DFT results

silicon nitride, Si recoil, β-Si3N4 structure, PKA coordinated by 4 N, 182-atom supercell, 0 K, recoil direction [0.23 0.03 -0.26 1], 60° from the direction to a bonded neighbor, impact parameter 1.2 Å with the N atom 3.4 Å ahead | r²SCAN molecular dynamics | max. KE of any other atom (E_PKA = 11.9 eV) 2.7 eV | max. KE of any other atom (E_PKA = 14.3 eV) 2.9 eV | max. KE of any other atom (E_PKA = 17.2 eV) 3.1 eV | max. KE of any other atom (E_PKA = 20.6 eV) 3.4 eV | max. KE of any other atom (E_PKA = 24.8 eV) 4.0 eV | max. KE of any other atom (E_PKA = 29.7 eV) 4.8 eV
aluminum nitride [P6_3mc], Al recoil, wurtzite, PKA bonded to 4 N, 192-atom supercell at 0 K, recoil direction [0.91 -0.22 -0.69 -1], 48° from the direction to a bonded neighbor, impact parameter 0.9 Å with the N atom 4.3 Å ahead | r²SCAN molecular dynamics | max. KE of any other atom (E_PKA = 11.9 eV) 1.0 eV | max. KE of any other atom (E_PKA = 14.3 eV) 2.0 eV | max. KE of any other atom (E_PKA = 17.2 eV) 1.7 eV | max. KE of any other atom (E_PKA = 20.6 eV) 1.7 eV | max. KE of any other atom (E_PKA = 24.8 eV) 2.1 eV | max. KE of any other atom (E_PKA = 29.7 eV) 2.8 eV
Ge [Fd-3m], recoiling Ge atom, bonded to 4 Ge, 144-atom cell at 0 K, kicked along [0.69 1 -0.38], 54° from pointing at a bonded neighbour, on a line that passes 1.3 Å from the Ge atom 4.5 Å ahead | r²SCAN molecular dynamics | max. KE of any other atom (E_PKA = 6.91 eV) 2.1 eV | max. KE of any other atom (E_PKA = 8.29 eV) 2.3 eV | max. KE of any other atom (E_PKA = 9.95 eV) 2.3 eV | max. KE of any other atom (E_PKA = 11.9 eV) 1.1 eV | max. KE of any other atom (E_PKA = 14.3 eV) 1.5 eV | max. KE of any other atom (E_PKA = 17.2 eV) 1.3 eV
silicon [Fd-3m], Si recoil, [-1 -0.48 0.9] recoil in a 144-atom cell at 0 K, 4-fold Si coordination, launched 16° from the vector to a bonded neighbour, initial line of flight passing 0.7 Å from the Si atom 2.3 Å ahead | r²SCAN molecular dynamics | max. KE of any other atom (E_PKA = 6.91 eV) 3.6 eV | max. KE of any other atom (E_PKA = 8.29 eV) 4.5 eV | max. KE of any other atom (E_PKA = 9.95 eV) 5.4 eV | max. KE of any other atom (E_PKA = 11.9 eV) 6.7 eV | max. KE of any other atom (E_PKA = 13.1 eV) 7.4 eV | max. KE of any other atom (E_PKA = 14.3 eV) 8.2 eV
SiGe [F-43m], recoiling Si atom, bonded to 4 Ge, 144-atom cell at 0 K, kicked about 3° off [-1-1-1], 68° from pointing at a bonded neighbour, on a line that passes 2.1 Å from the Ge atom 4.1 Å ahead | r²SCAN molecular dynamics | max. KE of any other atom (E_PKA = 6.91 eV) 3.0 eV | max. KE of any other atom (E_PKA = 8.29 eV) 2.7 eV | max. KE of any other atom (E_PKA = 9.09 eV) 2.3 eV | max. KE of any other atom (E_PKA = 9.95 eV) 0.2 eV
alumina, O recoil, corundum phase, 190 atoms, 0 K, recoil atom 4-fold coordinated by Al, initial velocity at ≈3° to [-1010] and 48° to the vector toward a coordinating atom, along a line passing 0.1 Å from the O atom 2.5 Å in front | r²SCAN molecular dynamics | max. KE of any other atom (E_PKA = 11.9 eV) 2.7 eV | max. KE of any other atom (E_PKA = 17.2 eV) 4.5 eV | max. KE of any other atom (E_PKA = 20.6 eV) 5.4 eV | max. KE of any other atom (E_PKA = 22.6 eV) 5.8 eV | max. KE of any other atom (E_PKA = 24.8 eV) 6.4 eV
silica, Si recoil, alpha-quartz lattice, 180-atom simulation box at 0 K, [-0.76 1 -0.24 0.7] recoil from a site 4-fold coordinated by O, 9° off head-on with a bonded neighbor, O atom 1.6 Å along and 0.2 Å off the launch line | r²SCAN molecular dynamics | max. KE of any other atom (E_PKA = 29.7 eV) 16.3 eV
hafnium oxide, O recoil, monoclinic baddeleyite, a < b < c, β = 99°, PKA site CN = 4 (Hf), N = 192 atoms, T = 0 K, recoil angle ≈ 3° to [-100] and 43° to a bonded neighbor's direction, O atom 2.2 Å ahead at impact parameter 1.2 Å | r²SCAN molecular dynamics | max. KE of any other atom (E_PKA = 11.9 eV) 1.4 eV | max. KE of any other atom (E_PKA = 14.3 eV) 1.7 eV | max. KE of any other atom (E_PKA = 17.2 eV) 2.1 eV | max. KE of any other atom (E_PKA = 18.8 eV) 2.3 eV
SiC [P63mc], recoiling Si atom, 4H polytype, on one of the polytype's inequivalent sites, bonded to 4 C, 192-atom cell at 0 K, kicked along [-0.2 -0.8 1 0.35], 54° from pointing at a bonded neighbour, on a line that passes 0.7 Å from the Si atom 4.3 Å ahead | r²SCAN molecular dynamics | max. KE of any other atom (E_PKA = 35.7 eV) 5.5 eV | max. KE of any other atom (E_PKA = 42.8 eV) 9.5 eV | max. KE of any other atom (E_PKA = 51.4 eV) 15.7 eV | max. KE of any other atom (E_PKA = 61.6 eV) 24.1 eV | max. KE of any other atom (E_PKA = 67.5 eV) 29.2 eV | max. KE of any other atom (E_PKA = 74 eV) 34.9 eV
carbon [Fd-3m], C recoil, 4 C nearest neighbours, 184-atom supercell at 0 K, initial velocity ~3° from [111] and 3° from the vector to one of those neighbours, aimed to miss the C atom 1.5 Å ahead by 0.1 Å | r²SCAN molecular dynamics | max. KE of any other atom (E_PKA = 11.9 eV) 5.1 eV | max. KE of any other atom (E_PKA = 17.2 eV) 8.5 eV | max. KE of any other atom (E_PKA = 24.8 eV) 13.8 eV | max. KE of any other atom (E_PKA = 29.7 eV) 17.4 eV | max. KE of any other atom (E_PKA = 32.6 eV) 19.8 eV | max. KE of any other atom (E_PKA = 35.7 eV) 22.1 eV
MgO [Fm-3m], recoiling O atom, bonded to 6 Mg, 184-atom cell at 0 K, kicked about 3° off [100], 3° from pointing at a bonded neighbour, on a line that passes 0.1 Å from the Mg atom 2.1 Å ahead | r²SCAN molecular dynamics | max. KE of any other atom (E_PKA = 88.7 eV) 65.9 eV | max. KE of any other atom (E_PKA = 97.2 eV) 72.6 eV | max. KE of any other atom (E_PKA = 106 eV) 79.1 eV